Calculated properties

1. orthorhombic RbLiTa2O6 (Pmm2): HSE ΔEf -2.7 eV/atom
2. tetragonal Zr2Ti2PbP (I4mm): HSE ΔEf -0.7 eV/atom